Computed values

Within r2SCAN+U, monoclinic BaNiPuO<sub>6</sub> [P2<sub>1</sub>/c] is found to have a magnetization M of 0.1 μB/atom.
Within r2SCAN, orthorhombic Cr<sub>3</sub>Co<sub>13</sub> [Amm2] is found to have a magnetization M of 1.2 μB/atom.
orthorhombic YB [Pnma] was studied in r2SCAN, where its magnetization M equals 0.0 μB/atom.
Br₈CeCo₂ [C2/c, no. 15] was studied in r2SCAN+U+rVV10, where its magnetization M equals 0.0 μB/atom.
Within r2SCAN, orthorhombic Ti<sub>8</sub>MnGe<sub>2</sub> [Immm] is found to have a magnetization M of 0.0 μB/atom.
trigonal Sr<sub>3</sub>ScSn<sub>2</sub>O<sub>9</sub> [P-3m1] was studied in r2SCAN, where its magnetization M equals 0.1 μB/atom.
orthorhombic TaVPt<sub>2</sub> [Cmmm] was studied in r2SCAN, where its magnetization M equals 0.0 μB/atom.
tetragonal MoMnRh<sub>14</sub> [P4/mmm] was studied in r2SCAN, where its magnetization M equals 0.0 μB/atom.
Within r2SCAN, tetragonal Fe<sub>2</sub>CoAuN [P4/mmm] is found to have a magnetization M of 1.4 μB/atom.
murchisite (Cr<sub>5</sub>S<sub>6</sub>) was studied in r2SCAN, where its magnetization M equals 0.3 μB/atom. Experimentally, it has a saturation moment per atom of 0.05 μB (ordered NiAs type, maximum value, in ferrimagnetic state above 158 K).
Within r2SCAN, orthorhombic Y<sub>3</sub>Mg<sub>2</sub>Ni<sub>2</sub> [Cmmm] is found to have a magnetization M of 0.0 μB/atom.
Within r2SCAN, Fr2AmF8 [I4/mmm] is found to have a magnetization M of 0.3 μB/atom.
Within r2SCAN, IrO2 [Pa-3] is found to have a magnetization M of 0.2 μB/atom.
Within r2SCAN, Ti5Co4Al [P4/mmm] is found to have a magnetization M of 0.5 μB/atom.
monoclinic Cr(SO<sub>4</sub>)<sub>2</sub>Br [C2/m] was studied in r2SCAN+U+rVV10, where its magnetization M equals 0.0 μB/atom.
monoclinic CaV<sub>2</sub>(PO<sub>4</sub>)<sub>2</sub> [C2/c] was studied in r2SCAN+U, where its magnetization M equals 0.0 μB/atom.